Calculated properties

InGaZnO₄ quenched into the amorphous state at 3 K ps⁻¹, O atom (neighbours Ga at 1.96 Å (which has 5 O), Zn at 2.04 Å (4 O), Zn at 2.10 Å (5 O), In at 2.17 Å (6 O); 2.57 Å from the defect) at interstitial H (charge 0; as H on metal; nearest metals Zn at 1.7 Å, Zn at 1.8 Å, Ga at 2.9 Å, Zn at 3.4 Å and Zn at 3.5 Å)
functional: LAK on r2SCAN geometries
remark: a learned potential made the glass; this form is never the stable one in HSE06
¹⁷O isotropic hyperfine coupling constant: -15.1 MHz
smallest-magnitude principal value of the ¹⁷O hyperfine tensor: -4.4 MHz
principal ¹⁷O hyperfine coupling constant of intermediate magnitude: -4.6 MHz
largest-magnitude ¹⁷O A-tensor principal component: -36.3 MHz